- MgYAg<sub>6</sub> [C2/m, No. 12], lead at the silver position (next to 8 Ag, 3 Mg and 1 Y), 16.7% Pb: r2SCAN+SOC density of states within about 0.4 eV of the Fermi energy 0.335 states/eV per atom
- Ta<sub>2</sub>Nb<sub>3</sub>C<sub>2</sub>N<sub>3</sub> [P3m1, No. 156], selenium at the carbon position (next to 6 Ta), 1 in 8: rev-vdW-DF2 density of states within about 0.4 eV of the Fermi energy 0.402 states/eV per atom